First-principles data

At the r2SCAN level, Ga4Si5O15 (space group C2) (no spin) shows a density of 3.45 g/cm3 and an energy of cohesion of 5.81 eV atom⁻¹. At the r2SCAN level, the CrVO4-type indium orthovanadate (112) surface shows a surface energy per unit area of 0.81 J m-2. According to r2SCAN, the hafnium manganese silicide Hf2Mn3Si (space group P63/mmc) has a heat of formation of -0.41 eV atom⁻¹. According to r2SCAN+rVV10, IrTeF7 (space group Cmmm) has a heat of formation of -1.68 eV atom⁻¹.